Calculated properties

With r2SCAN meta-GGA, we obtain for PbPdO2 [Imma] a compression modulus of 96 GPa. Calculations on K4Ge(P2S6)2 [C2/c] with r2SCAN+rVV10 yield a compression modulus of 16 GPa. With r2SCAN meta-GGA, we obtain for Y4Fe3Al16 [P4/mmm] a compression modulus of 88 GPa. Calculations on BaNiMo2O8 [R-3] with r2SCAN+U yield a compression modulus of 50 GPa. Calculations on C14H10Cl2Cu2N4 [P21/c] with r2SCAN+rVV10 yield a compression modulus of 16 GPa. Calculations on Sc6Mg5Bi [Cmmm] with r2SCAN meta-GGA yield a compression modulus of 54 GPa. Calculations on V2Mn2Fe2GeSi [P-4m2] with r2SCAN meta-GGA yield a compression modulus of 267 GPa. With r2SCAN+rVV10, we obtain for Au(SeO3)Cl [P-1] a compression modulus of 26 GPa. Calculations on Sr2Pt4GeSi3 [P-4m2] with r2SCAN meta-GGA yield a compression modulus of 124 GPa. Calculations on YCu4Ga [Cmmm] with r2SCAN meta-GGA yield a compression modulus of 121 GPa. Calculations on La3Ni4Sn2 [C2/m] with r2SCAN meta-GGA yield a compression modulus of 82 GPa. Calculations on Sc7Ir2Te2 [Imm2] with r2SCAN meta-GGA yield a compression modulus of 85 GPa. Calculations on Sr3LaBi3 [P213] with r2SCAN+rVV10 yield a compression modulus of 38 GPa. With r2SCAN meta-GGA, we obtain for La2Mn3IrSi4 [P-4m2] a compression modulus of 102 GPa. Calculations on Ba2In7Sn [P-4m2] with r2SCAN meta-GGA yield a compression modulus of 40 GPa. With r2SCAN+U, we obtain for MnO(SO4) [C2/c] a compression modulus of 92 GPa.